Computed values

fergusonite LuNbO4 in C2/c was studied in DFT (PBEsol), where its mean electronic dielectric constant ε∞ equals 5.077 and its direction-averaged n(0) equals 2.253.

Within SevenNet-0 (machine-learned potential), TaTiMo₂ in No. 12 is found to have a GH of 33.75 GPa, a modulus of elasticity (Hill average) of 95.89 GPa, a Poisson's ratio from the Hill-averaged bulk and shear moduli of 0.421, a polycrystalline longitudinal sound velocity of 4.831 km s⁻¹, a vt (polycrystal) of 1.788 km s⁻¹ and a Debye temperature from elastic constants of 237.2 K.